Relaxed structures from a DFT study of an O vacancy holding one H in amorphous In-W-Zn oxide (In:W:Zn = 3:1:2)

They can include metastable forms and reference structures, such as a clean host or a free molecule. Learned potentials proposed many of the starting structures, and made any amorphous part.

A periodic cell (HIn30O94W10Zn20, charge +1), relaxed in r2SCAN:
155
Lattice="12.6643 0 0 0 12.6643 0 0 0 12.6643" pbc="T T T"
Zn 5.24 0.999 0.339
O 9.777 1.449 0.296
In 8.03 2.483 0.318
O 10.368 8.762 0.274
O 3.267 0.992 0.361
W 2.393 2.724 0.363
O 1.968 4.561 0.365
O 5.396 11.731 0.355
In 1.955 11.977 0.415
W 4.788 7.676 0.744
O 8.123 9.905 0.744
In 7.926 5.792 0.886
Zn 10.735 0.164 1.249
O 9.299 4.225 1.275
Zn 0.2 4.944 1.314
O 0.449 10.306 1.261
O 4.199 6.01 1.402
O 3.179 8.536 1.538
O 6.291 2.061 1.671
In 5.376 4.084 1.661
In 1.054 8.269 1.669
W 9.431 8.964 1.841
In 6.365 10.464 1.795
O 1.718 2.401 1.978
O 11.825 3.263 1.966
O 8.448 7.452 2.005
O 5.733 8.183 2.245
O 1.071 6.314 2.411
O 2.154 11.945 2.514
O 6.856 5.292 2.635
O 11.933 0.276 2.673
O 10.03 10.649 2.748
O 9.267 2.106 2.787
W 10.293 3.529 2.774
O 10.813 8.114 2.83
Zn 3.091 10.129 2.832
O 7.469 12.095 2.977
O 3.867 3.912 3.158
In 2.983 5.857 3.169
O 7.947 9.517 3.236
In 0.194 11.112 3.168
O 10.572 5.461 3.282
O 4.858 10.589 3.257
In 2.42 1.138 3.493
In 6.46 1.191 3.586
O 1.419 9.322 3.566
In 6.772 7.044 3.707
O 4.382 1.052 3.987
W 8.737 11.139 4.096
O 4.772 6.253 4.416
W 10.636 6.896 4.423
O 6.735 3.042 4.545
O 10.78 3.138 4.604
O 9.586 12.615 4.605
In 11.578 0.952 4.656
O 8.951 7.243 4.762
O 0.974 1.605 4.862
In 4.997 4.166 4.935
In 5.394 9.74 5.014
O 2.109 6.55 5.128
Zn 1.11 8.186 5.095
O 11.822 8.177 5.131
O 12.191 11.545 5.055
O 7.113 11.019 5.269
O 6.503 8.085 5.492
O 9.413 10.019 5.51
O 2.327 11.579 5.485
Zn 4.359 0.455 5.795
O 6.403 0.743 5.904
O 10.997 5.828 5.883
Zn 3.93 6.962 6.032
O 3.648 8.943 6.049
Zn 1.585 5.006 6.078
O 3.359 4.228 6.246
Zn 8.181 8.692 6.311
In 11.437 10.135 6.259
In 7.274 2.571 6.498
O 4.763 11.228 6.456
In 10.926 3.642 6.649
W 2.735 10.466 6.745
O 11.555 1.548 6.781
In 1.2 1.829 6.916
O 6.146 4.323 6.906
O 1.145 9.456 6.851
O 3.267 1.404 7.008
O 0.407 3.862 7.042
W 6.794 11.739 7.057
O 8.437 12.298 7.274
O 8.462 7.291 7.614
O 8.93 2.445 7.666
O 11.142 8.697 7.746
O 7.03 10.045 7.726
O 4.593 6.445 7.77
In 6.76 6.168 7.917
O 0.393 6.306 7.942
In 10.447 6.72 7.974
O 11.231 11.461 8.018
In 10.114 0.643 8.153
In 4.245 4.23 8.151
O 10.073 4.746 8.171
O 2.699 11.327 8.308
O 5.901 0.002 8.388
In 0.371 8.335 8.775
In 3.63 0.762 8.932
O 1.388 1.007 8.939
O 2.229 3.878 8.867
W 0.765 4.855 9.037
Zn 10.476 10.008 9.13
O 4.79 2.539 9.27
Zn 8.81 3.788 9.27
O 2.288 8.274 9.458
In 0.196 11.983 9.512
O 7.086 4.763 9.569
O 6.407 7.559 9.593
Zn 7.191 9.319 9.558
O 12.152 3.828 9.717
In 4.252 7.426 9.659
O 11.444 0.945 9.826
O 8.887 0.154 9.933
O 11.289 7.252 9.962
O 12.342 9.972 9.984
O 4.561 9.569 10.068
In 6.849 0.326 10.224
Zn 0.255 2.09 10.191
O 4.297 5.237 10.246
O 9.082 9.506 10.324
O 1.279 5.789 10.5
O 4.432 12.43 10.613
O 6.679 10.887 10.689
In 5.623 3.649 10.885
Zn 7.162 6.294 10.851
O 9.247 3.183 11.033
Zn 10.058 1.285 11.118
Zn 9.814 7.855 11.178
Zn 2.236 8.803 11.331
W 4.783 10.766 11.386
Zn 12.403 6.696 11.48
O 6.446 1.789 11.567
O 0.617 11.976 11.569
Zn 2.968 5.516 11.667
O 8.908 6.249 11.704
O 1.222 2.267 11.788
O 3.604 7.406 11.794
In 8.68 11.141 11.758
Zn 10.202 4.553 11.909
O 3.006 10.497 11.992
In 12.095 10.194 12.112
O 0.581 8.268 12.243
O 10.591 11.542 12.424
H 7.783 12.55 12.419
O 6.199 6.841 12.54
O 4.154 3.323 12.612
O 6.769 4.224 12.64
O 11.678 5.414 12.603
O 5.327 9.335 12.615

A periodic cell (HIn30O94W10Zn20, charge +1), relaxed in HSE06:
155
Lattice="12.6643 0 0 0 12.6643 0 0 0 12.6643" pbc="T T T"
O 3.26 0.986 0.335
Zn 5.24 1.005 0.326
O 9.675 1.372 0.292
In 8.016 2.511 0.296
O 1.976 4.536 0.345
O 10.328 8.771 0.304
O 5.404 11.732 0.331
W 2.397 2.713 0.375
In 1.962 11.978 0.397
W 4.792 7.683 0.741
O 8.1 9.94 0.758
In 7.927 5.789 0.912
Zn 10.695 0.15 1.274
O 9.294 4.221 1.331
Zn 0.223 4.981 1.302
O 0.439 10.294 1.266
O 4.191 6.027 1.394
O 3.19 8.551 1.52
In 1.092 8.28 1.647
O 6.291 2.07 1.669
In 5.374 4.096 1.651
In 6.354 10.485 1.788
W 9.399 8.977 1.859
O 1.778 2.403 2.002
O 11.864 3.297 1.981
O 8.407 7.48 1.993
O 5.713 8.182 2.239
O 1.122 6.339 2.389
O 2.143 11.943 2.491
O 6.836 5.307 2.635
O 11.93 0.259 2.682
O 9.982 10.678 2.737
O 9.404 2.075 2.79
W 10.341 3.532 2.789
Zn 3.095 10.133 2.822
O 10.736 8.153 2.869
O 7.45 12.122 2.999
O 3.906 3.946 3.161
In 3.011 5.869 3.173
O 7.924 9.539 3.236
O 4.865 10.584 3.249
In 0.198 11.101 3.162
O 10.631 5.49 3.292
In 2.4 1.101 3.508
In 6.407 1.195 3.583
O 1.424 9.318 3.554
In 6.757 7.062 3.696
O 4.355 1.039 3.999
W 8.717 11.156 4.096
O 4.788 6.261 4.422
W 10.613 6.892 4.444
O 6.738 3.023 4.545
O 10.8 3.174 4.619
O 9.587 12.602 4.61
In 11.582 0.928 4.658
O 8.922 7.207 4.748
O 0.97 1.568 4.878
In 5.039 4.191 4.925
In 5.406 9.784 5.016
O 12.183 11.515 5.041
O 2.127 6.534 5.129
Zn 1.107 8.165 5.072
O 11.816 8.159 5.119
O 7.115 11.051 5.276
O 6.489 8.118 5.458
O 9.4 10.017 5.489
O 2.343 11.56 5.482
Zn 4.352 0.472 5.821
O 6.386 0.763 5.933
O 10.95 5.847 5.903
Zn 3.956 6.981 6.035
Zn 1.641 4.953 6.053
O 3.676 8.959 6.054
O 3.413 4.206 6.23
In 11.406 10.133 6.25
Zn 8.165 8.678 6.294
In 7.292 2.57 6.489
O 4.777 11.243 6.467
In 10.932 3.645 6.662
W 2.742 10.457 6.74
O 11.552 1.546 6.773
O 1.169 9.442 6.847
In 1.174 1.81 6.929
O 6.177 4.318 6.907
O 3.229 1.387 7.031
O 0.416 3.859 7.03
W 6.797 11.761 7.07
O 8.433 12.321 7.255
O 8.95 2.46 7.64
O 8.455 7.276 7.608
O 11.154 8.694 7.736
O 7.039 10.075 7.727
O 4.614 6.432 7.773
In 6.772 6.146 7.945
O 0.35 6.31 7.963
In 10.438 6.724 7.993
O 11.225 11.459 8.016
In 10.116 0.644 8.148
In 4.265 4.226 8.137
O 10.106 4.747 8.192
O 2.707 11.31 8.291
O 5.939 0.014 8.412
O 2.244 3.942 8.825
In 0.379 8.35 8.756
In 3.619 0.762 8.943
O 1.379 0.988 8.949
W 0.765 4.866 9.026
Zn 10.488 9.988 9.132
O 4.747 2.547 9.276
Zn 8.831 3.784 9.279
O 2.283 8.239 9.451
Zn 7.188 9.304 9.544
In 0.164 11.987 9.525
O 7.093 4.744 9.579
O 6.406 7.541 9.6
O 12.19 3.81 9.701
In 4.255 7.41 9.658
O 11.442 0.947 9.832
O 8.895 0.171 9.894
O 11.258 7.275 9.969
O 12.35 9.974 9.982
O 4.539 9.553 10.084
Zn 0.266 2.077 10.215
O 4.315 5.233 10.247
In 6.88 0.289 10.259
O 9.077 9.503 10.323
O 1.268 5.778 10.493
O 4.418 12.402 10.594
O 6.655 10.856 10.679
In 5.608 3.635 10.877
Zn 7.14 6.268 10.875
Zn 10.037 1.274 11.118
O 9.268 3.192 11.056
Zn 9.796 7.854 11.203
Zn 2.25 8.803 11.317
W 4.782 10.757 11.375
O 6.446 1.794 11.547
Zn 12.404 6.716 11.462
O 0.617 11.96 11.57
Zn 2.972 5.52 11.661
O 8.889 6.246 11.735
O 1.198 2.243 11.843
O 3.612 7.403 11.789
In 8.692 11.1 11.762
Zn 10.201 4.584 11.929
O 3.013 10.505 11.995
In 12.105 10.198 12.116
O 0.584 8.287 12.236
H 7.756 12.527 12.288
O 10.591 11.523 12.419
O 4.152 3.307 12.619
O 6.764 4.235 12.635
O 11.683 5.447 12.607
O 6.192 6.848 12.556
O 5.317 9.336 12.614

A periodic cell (HIn30O94W10Zn20, charge +1), relaxed in r2SCAN:
155
Lattice="12.6643 0 0 0 12.6643 0 0 0 12.6643" pbc="T T T"
O 2.069 4.546 0.241
O 10.397 9.028 0.152
O 8.077 0.338 0.343
O 3.253 0.95 0.298
W 2.429 2.695 0.326
In 1.956 11.929 0.319
O 5.367 11.691 0.384
Zn 5.2 0.911 0.537
In 8.124 2.442 0.468
W 4.799 7.671 0.683
O 8.102 10.086 0.715
In 7.916 5.769 0.858
Zn 0.377 5.137 1.135
O 0.394 10.375 1.179
H 7.885 0.035 1.256
O 9.338 4.231 1.316
O 4.239 5.982 1.381
In 1.101 8.331 1.551
O 3.232 8.491 1.553
Zn 10.59 12.606 1.574
O 6.255 2.033 1.728
O 12.115 3.408 1.667
In 5.378 4.076 1.665
O 8.469 7.562 1.714
W 9.456 9.049 1.756
In 6.32 10.379 1.808
O 9.802 1.855 1.982
O 1.861 2.443 1.983
O 5.804 8.159 2.179
O 1.171 6.39 2.336
O 2.219 11.898 2.44
W 10.606 3.427 2.51
O 6.888 5.288 2.612
O 9.994 10.802 2.63
O 12.065 0.306 2.715
O 10.755 8.169 2.755
Zn 3.14 10.096 2.831
O 7.433 12.12 2.945
O 10.825 5.401 3.118
In 3.05 5.87 3.148
In 0.274 11.102 3.136
O 3.922 3.914 3.191
O 8.024 9.522 3.182
O 4.89 10.51 3.335
In 2.429 1.07 3.461
O 1.418 9.295 3.487
In 6.398 1.136 3.694
In 6.743 7.027 3.707
O 4.366 0.928 4.038
W 8.68 11.12 4.139
O 10.975 3.005 4.246
W 10.635 6.775 4.304
O 4.811 6.232 4.439
O 8.921 7.09 4.515
O 9.622 12.565 4.548
O 6.73 2.943 4.639
In 11.674 0.842 4.734
O 1.065 1.593 4.852
In 5.054 4.135 4.973
O 11.795 8.023 5.05
Zn 1.093 8.139 5.01
O 12.199 11.43 5.009
O 2.131 6.522 5.085
In 5.399 9.774 5.163
O 7.125 11.075 5.287
O 2.283 11.496 5.425
O 6.536 8.104 5.463
O 9.414 9.954 5.46
O 10.859 5.686 5.784
Zn 4.348 0.413 5.865
Zn 1.627 4.957 6.004
Zn 3.935 6.958 6.026
O 6.382 0.697 6.078
O 3.622 8.915 6.085
O 3.38 4.179 6.235
In 11.426 10.065 6.236
O 9.411 2.171 6.347
Zn 8.163 8.696 6.364
In 10.92 3.585 6.487
O 4.658 11.212 6.599
In 7.43 2.569 6.651
O 1.092 9.362 6.746
W 2.657 10.435 6.737
O 11.815 1.487 6.777
In 1.266 1.88 6.916
O 0.384 3.907 6.978
O 6.181 4.307 6.952
O 3.288 1.367 7.069
W 6.788 11.798 7.213
O 8.466 12.208 7.431
O 8.492 7.198 7.526
O 11.074 8.649 7.707
O 6.979 9.985 7.653
O 4.605 6.442 7.757
In 6.792 6.119 7.943
O 0.216 6.308 7.927
O 11.182 11.49 7.918
In 10.075 0.82 7.995
In 10.442 6.587 7.96
In 4.246 4.247 8.147
O 10.006 4.571 8.17
O 2.327 11.286 8.286
O 8.158 2.116 8.636
O 5.983 12.577 8.613
O 2.202 3.925 8.793
In 0.295 8.345 8.752
In 3.564 0.826 9.022
O 1.4 1.089 8.978
W 0.709 4.858 8.985
Zn 10.39 10.068 9.04
O 4.727 2.565 9.302
In 0.221 11.976 9.317
O 2.246 8.28 9.386
Zn 8.845 3.729 9.489
O 6.416 7.593 9.549
Zn 7.165 9.378 9.529
In 4.254 7.47 9.606
O 11.407 0.937 9.696
O 12.153 3.817 9.736
O 7.175 4.805 9.68
O 11.232 7.235 9.925
O 12.233 10.008 9.934
O 4.524 9.612 10.01
In 7.044 1.122 10.158
Zn 0.212 2.052 10.221
O 4.356 5.235 10.211
O 8.822 12.642 10.215
O 9.053 9.501 10.28
O 1.267 5.817 10.419
O 4.234 12.39 10.628
Zn 7.19 6.389 10.842
O 6.644 10.849 10.793
In 5.668 3.635 10.886
Zn 9.802 7.874 11.143
Zn 10.213 0.947 11.206
Zn 2.248 8.861 11.245
W 4.822 10.813 11.319
O 9.485 2.862 11.425
Zn 12.425 6.793 11.395
O 0.626 12.005 11.429
Zn 2.981 5.533 11.545
O 8.961 6.203 11.692
O 3.605 7.407 11.744
In 8.576 11.196 11.696
O 1.163 2.235 11.842
Zn 10.268 4.556 11.955
In 12.019 10.375 12.034
O 3.046 10.428 12.056
O 0.586 8.351 12.164
O 10.547 11.963 12.401
O 6.2 6.744 12.5
O 4.236 3.222 12.598
O 11.706 5.542 12.558
O 5.328 9.275 12.568
O 6.845 4.074 12.659

A periodic cell (HIn30O94W10Zn20, charge +1), relaxed in HSE06:
155
Lattice="12.6643 0 0 0 12.6643 0 0 0 12.6643" pbc="T T T"
O 6.84 4.085 0.005
O 3.242 0.94 0.239
O 2.087 4.515 0.229
O 10.383 9.052 0.177
W 2.43 2.674 0.328
In 1.953 11.921 0.305
O 8.086 0.371 0.361
O 5.362 11.699 0.358
Zn 5.21 0.934 0.47
In 8.126 2.465 0.475
W 4.805 7.68 0.687
O 8.088 10.117 0.726
In 7.908 5.776 0.877
Zn 0.398 5.135 1.126
O 0.399 10.37 1.172
H 7.88 0.07 1.265
O 9.332 4.242 1.343
O 4.237 5.998 1.383
In 1.125 8.329 1.537
O 3.239 8.498 1.537
Zn 10.588 12.607 1.571
O 6.242 2.042 1.721
O 12.127 3.417 1.709
In 5.373 4.088 1.657
O 8.447 7.594 1.676
W 9.434 9.061 1.767
In 6.311 10.403 1.797
O 9.825 1.88 1.976
O 1.913 2.417 1.988
O 5.795 8.159 2.175
O 1.208 6.394 2.313
O 2.213 11.898 2.422
W 10.613 3.437 2.521
O 6.873 5.305 2.616
O 9.969 10.82 2.634
O 12.068 0.285 2.717
O 10.696 8.184 2.773
Zn 3.14 10.098 2.817
O 7.423 12.142 2.971
O 10.826 5.412 3.127
In 0.279 11.087 3.125
O 3.949 3.94 3.195
In 3.065 5.875 3.151
O 8.013 9.544 3.178
O 4.895 10.502 3.32
In 2.433 1.037 3.474
O 1.415 9.285 3.468
In 6.368 1.152 3.671
In 6.717 7.036 3.71
O 4.359 0.917 4.065
W 8.678 11.134 4.134
O 10.96 3.008 4.244
W 10.61 6.766 4.315
O 4.82 6.23 4.451
O 8.901 7.075 4.507
O 9.62 12.561 4.55
In 11.692 0.824 4.72
O 6.715 2.922 4.656
O 1.073 1.571 4.852
In 5.079 4.151 4.971
O 11.784 7.995 5.028
Zn 1.094 8.123 4.999
O 12.185 11.405 4.986
O 2.142 6.5 5.077
In 5.397 9.814 5.161
O 7.126 11.092 5.298
O 6.519 8.141 5.433
O 9.408 9.967 5.447
O 2.263 11.479 5.419
O 10.826 5.683 5.781
Zn 4.373 0.431 5.905
Zn 1.675 4.911 5.986
Zn 3.947 6.979 6.029
O 6.389 0.699 6.116
O 3.623 8.928 6.06
O 3.428 4.155 6.237
In 11.413 10.072 6.233
Zn 8.145 8.692 6.35
O 9.42 2.206 6.377
In 10.926 3.604 6.494
O 4.633 11.207 6.616
O 11.813 1.478 6.75
In 7.438 2.567 6.655
O 1.113 9.33 6.726
W 2.659 10.439 6.724
In 1.245 1.859 6.915
O 0.389 3.897 6.962
O 6.21 4.311 6.96
O 3.245 1.327 7.09
W 6.833 11.805 7.22
O 8.502 12.212 7.426
O 8.489 7.192 7.521
O 11.096 8.647 7.695
O 7.001 10.001 7.655
O 4.622 6.442 7.763
O 0.193 6.302 7.945
O 11.2 11.481 7.919
In 10.103 0.824 7.972
In 6.805 6.111 7.965
In 10.433 6.6 7.986
In 4.269 4.261 8.148
O 10.031 4.587 8.183
O 2.248 11.249 8.262
O 8.162 2.112 8.637
O 6.047 12.557 8.622
In 0.317 8.356 8.725
O 2.215 3.972 8.751
O 1.383 1.084 8.989
W 0.714 4.86 8.975
Zn 10.414 10.044 9.049
In 3.526 0.873 9.053
O 4.703 2.576 9.301
In 0.216 11.961 9.322
O 2.246 8.243 9.391
Zn 8.848 3.727 9.478
Zn 7.17 9.37 9.532
In 4.263 7.459 9.611
O 6.419 7.581 9.554
O 11.391 0.924 9.687
O 12.183 3.796 9.706
O 7.177 4.798 9.687
O 11.21 7.255 9.93
O 12.248 9.996 9.942
O 4.521 9.595 10.023
In 7.051 1.133 10.154
Zn 0.2 2.034 10.243
O 4.376 5.224 10.212
O 9.055 9.512 10.29
O 8.787 12.642 10.251
O 1.258 5.793 10.416
O 4.235 12.358 10.572
O 6.633 10.826 10.81
In 5.672 3.619 10.888
Zn 7.173 6.37 10.86
Zn 10.194 0.945 11.199
Zn 9.79 7.884 11.166
Zn 2.255 8.85 11.245
W 4.819 10.808 11.305
O 9.481 2.871 11.445
Zn 12.42 6.797 11.382
O 0.617 11.996 11.429
Zn 2.991 5.532 11.542
O 8.947 6.211 11.716
O 3.618 7.399 11.742
In 8.566 11.197 11.708
O 1.138 2.227 11.88
Zn 10.252 4.578 11.986
O 3.049 10.438 12.045
In 12.015 10.375 12.039
O 0.59 8.348 12.169
O 10.543 11.956 12.397
O 6.192 6.752 12.515
O 4.236 3.199 12.603
O 11.726 5.533 12.55
O 5.312 9.277 12.572

A periodic cell (HIn30O94W10Zn20, charge +1), relaxed in r2SCAN:
155
Lattice="12.6643 0 0 0 12.6643 0 0 0 12.6643" pbc="T T T"
O 6.811 4.08 0.043
O 8.986 0.679 0.249
O 3.286 0.864 0.201
O 10.355 8.78 0.227
W 2.448 2.681 0.285
O 2.055 4.511 0.267
O 5.49 11.738 0.409
In 1.891 11.89 0.388
In 8.177 2.516 0.582
Zn 5.198 0.896 0.73
O 8.141 10.078 0.729
W 4.741 7.593 0.769
In 7.928 5.772 0.881
Zn 0.334 5.033 1.195
O 0.412 10.291 1.212
O 9.381 4.279 1.278
O 4.187 5.953 1.428
Zn 10.421 12.622 1.381
O 3.2 8.51 1.527
In 1.074 8.272 1.617
O 11.998 3.32 1.689
In 5.398 4.042 1.725
O 6.315 2.024 1.775
W 9.424 9.001 1.784
O 1.843 2.298 1.899
O 8.393 7.522 1.889
In 6.373 10.443 1.86
O 5.73 8.153 2.212
O 1.164 6.322 2.363
O 9.513 2.119 2.538
O 2.123 11.913 2.484
O 11.812 0.248 2.639
O 6.875 5.289 2.636
W 10.573 3.542 2.681
O 9.99 10.672 2.714
O 10.744 8.137 2.816
Zn 3.071 10.124 2.874
O 7.451 12.102 3.026
In 0.126 11.099 3.108
O 3.897 3.874 3.214
O 10.732 5.463 3.199
In 3.008 5.814 3.238
O 7.924 9.515 3.223
O 4.845 10.522 3.295
In 2.454 1.067 3.503
O 1.386 9.303 3.521
In 6.502 1.156 3.749
In 6.791 7.052 3.705
O 4.419 0.918 3.966
W 8.688 11.1 4.165
O 11.172 3.14 4.381
O 4.801 6.223 4.434
W 10.633 6.865 4.389
O 9.614 12.539 4.61
In 11.6 0.886 4.692
O 6.732 2.989 4.659
O 8.928 7.167 4.67
O 1.017 1.568 4.814
In 5.046 4.142 5.008
O 12.206 11.476 5.026
O 2.117 6.549 5.133
O 11.813 8.108 5.106
Zn 1.109 8.186 5.074
In 5.419 9.759 5.087
O 7.126 11.036 5.333
O 6.504 8.073 5.488
O 9.403 9.939 5.509
O 2.33 11.544 5.46
Zn 4.365 0.436 5.814
O 10.918 5.755 5.846
Zn 3.965 6.959 6.04
O 6.385 0.716 6.067
Zn 1.6 4.996 6.074
O 3.641 8.926 6.057
O 9.403 2.185 6.344
O 3.364 4.219 6.256
In 11.409 10.124 6.269
Zn 8.135 8.688 6.39
In 10.926 3.594 6.527
O 4.73 11.217 6.506
In 7.427 2.577 6.67
W 2.723 10.448 6.74
O 11.781 1.461 6.792
O 1.123 9.434 6.828
In 1.22 1.815 6.891
O 3.27 1.395 7.003
O 0.393 3.881 7.026
O 6.158 4.299 6.984
W 6.739 11.768 7.205
O 8.403 12.23 7.441
O 8.459 7.232 7.613
O 11.093 8.649 7.71
O 6.965 9.979 7.698
O 4.588 6.423 7.78
O 0.326 6.307 7.916
In 10.019 0.829 8.027
In 6.772 6.111 7.976
In 10.421 6.602 7.972
O 11.121 11.502 7.978
In 4.236 4.195 8.172
O 9.966 4.595 8.155
O 2.684 11.319 8.295
O 8.131 2.128 8.645
O 5.868 12.55 8.595
In 0.337 8.335 8.728
O 2.202 3.871 8.845
In 3.586 0.704 8.919
O 1.355 0.983 8.939
W 0.732 4.84 8.989
Zn 10.395 10.014 9.06
O 4.681 2.497 9.322
O 2.274 8.293 9.43
In 0.064 12.008 9.435
Zn 8.837 3.757 9.52
Zn 7.202 9.338 9.531
In 4.235 7.434 9.62
O 6.374 7.588 9.595
O 12.136 3.843 9.733
O 7.127 4.803 9.692
O 11.321 0.986 9.8
O 11.252 7.206 9.922
O 12.271 9.963 9.906
O 4.554 9.627 10.027
In 7.012 1.084 10.14
O 8.79 12.61 10.147
Zn 0.198 2.07 10.156
O 4.349 5.19 10.249
O 9.052 9.453 10.287
O 1.293 5.803 10.431
O 4.246 12.462 10.743
O 6.679 10.858 10.806
In 5.687 3.576 10.894
Zn 7.133 6.362 10.88
Zn 9.797 7.829 11.136
Zn 10.005 1.102 11.225
O 9.41 3.062 11.32
Zn 2.275 8.877 11.288
Zn 12.448 6.752 11.385
W 4.917 10.658 11.432
H 3.815 0.3 11.496
O 0.63 11.919 11.47
Zn 2.963 5.519 11.551
O 1.286 2.225 11.702
O 8.909 6.223 11.705
In 8.661 11.188 11.678
O 3.62 7.407 11.768
Zn 10.276 4.608 11.988
In 12.082 10.178 12.031
O 3.083 10.467 12.084
O 0.621 8.298 12.188
O 10.607 11.537 12.357
O 4.25 3.175 12.649
O 11.729 5.561 12.6
O 6.168 6.765 12.554
O 5.364 9.29 12.612

A periodic cell (HIn30O94W10Zn20, charge +1), relaxed in HSE06:
155
Lattice="12.6643 0 0 0 12.6643 0 0 0 12.6643" pbc="T T T"
O 6.805 4.102 0.043
O 5.351 9.324 0.002
O 3.25 0.848 0.142
O 9.043 0.748 0.27
W 2.437 2.64 0.29
O 2.091 4.466 0.252
O 10.309 8.778 0.26
O 5.492 11.791 0.372
In 1.879 11.875 0.373
Zn 5.24 0.991 0.55
In 8.194 2.555 0.591
O 8.126 10.115 0.738
W 4.749 7.601 0.789
In 7.922 5.785 0.903
Zn 0.366 5.023 1.18
O 0.406 10.279 1.215
O 9.381 4.298 1.304
O 4.183 5.96 1.414
Zn 10.446 12.617 1.369
O 3.196 8.514 1.505
In 1.093 8.267 1.602
O 11.999 3.327 1.72
In 5.398 4.048 1.714
O 6.326 2.041 1.752
W 9.384 9.015 1.802
In 6.379 10.536 1.846
O 1.882 2.279 1.914
O 8.343 7.553 1.893
O 5.687 8.116 2.245
O 1.205 6.323 2.336
O 2.121 11.903 2.463
O 11.83 0.226 2.647
O 9.527 2.16 2.58
O 6.865 5.291 2.638
W 10.584 3.563 2.705
O 9.963 10.681 2.722
O 10.673 8.153 2.842
Zn 3.08 10.117 2.844
In 0.143 11.081 3.108
O 7.449 12.138 3.054
O 3.925 3.901 3.211
O 10.74 5.483 3.216
In 3.03 5.819 3.236
O 7.893 9.559 3.212
O 4.857 10.523 3.264
In 2.456 1.024 3.511
O 1.393 9.287 3.505
In 6.467 1.181 3.716
In 6.772 7.037 3.717
O 4.407 0.934 3.994
W 8.69 11.116 4.166
O 11.188 3.162 4.394
O 4.812 6.21 4.449
W 10.61 6.869 4.403
O 9.623 12.533 4.614
In 11.625 0.871 4.677
O 6.719 2.973 4.673
O 8.91 7.151 4.674
O 1.029 1.538 4.817
In 5.062 4.146 5.007
O 12.204 11.45 5.014
O 2.132 6.528 5.126
O 11.808 8.097 5.086
Zn 1.112 8.167 5.058
In 5.439 9.795 5.057
O 7.14 11.056 5.341
O 2.345 11.527 5.448
O 6.49 8.102 5.456
O 9.397 9.943 5.494
Zn 4.382 0.455 5.843
O 10.894 5.772 5.852
Zn 3.989 6.976 6.044
O 3.67 8.941 6.03
O 6.39 0.721 6.094
Zn 1.647 4.951 6.057
O 3.405 4.189 6.259
In 11.389 10.128 6.261
O 9.409 2.219 6.375
Zn 8.112 8.685 6.385
In 10.934 3.613 6.529
O 4.75 11.219 6.496
In 7.43 2.57 6.672
W 2.746 10.442 6.72
O 11.778 1.451 6.764
O 1.164 9.418 6.823
In 1.201 1.795 6.893
O 3.231 1.366 7.018
O 0.4 3.874 7.017
O 6.18 4.296 6.992
W 6.751 11.777 7.211
O 8.404 12.243 7.455
O 8.453 7.22 7.608
O 11.12 8.644 7.695
O 6.978 9.995 7.697
O 4.602 6.415 7.788
O 0.307 6.305 7.939
In 10.032 0.834 7.993
In 6.78 6.096 7.997
In 10.414 6.612 7.988
O 11.119 11.494 7.977
In 4.258 4.188 8.173
O 9.994 4.606 8.163
O 2.713 11.303 8.266
O 8.128 2.118 8.649
O 5.885 12.539 8.598
In 0.359 8.347 8.709
O 2.215 3.912 8.812
In 3.561 0.7 8.923
O 1.331 0.957 8.947
W 0.738 4.844 8.983
Zn 10.412 9.98 9.059
O 4.654 2.489 9.322
O 2.277 8.259 9.434
Zn 8.839 3.755 9.507
Zn 7.188 9.327 9.527
In 0.024 12.005 9.452
In 4.241 7.414 9.628
O 6.372 7.57 9.598
O 12.164 3.826 9.708
O 7.124 4.794 9.697
O 11.292 0.983 9.782
O 11.226 7.224 9.927
O 12.282 9.957 9.906
In 7.001 1.087 10.132
O 4.553 9.601 10.069
Zn 0.188 2.052 10.17
O 8.743 12.611 10.2
O 4.366 5.17 10.253
O 9.047 9.453 10.281
O 1.287 5.782 10.432
O 4.229 12.434 10.718
O 6.662 10.828 10.819
In 5.686 3.559 10.892
Zn 7.114 6.34 10.899
Zn 9.969 1.139 11.209
Zn 9.779 7.834 11.155
O 9.402 3.096 11.32
Zn 2.288 8.86 11.291
Zn 12.443 6.757 11.37
W 4.915 10.649 11.445
H 3.783 0.255 11.466
O 0.603 11.909 11.477
Zn 2.974 5.52 11.553
O 8.89 6.233 11.734
In 8.663 11.161 11.669
O 1.216 2.211 11.766
O 3.635 7.401 11.766
Zn 10.264 4.639 12.012
In 12.079 10.171 12.037
O 3.08 10.474 12.081
O 0.614 8.306 12.187
O 10.591 11.502 12.365
O 11.757 5.552 12.592
O 6.167 6.801 12.57
O 4.259 3.109 12.663
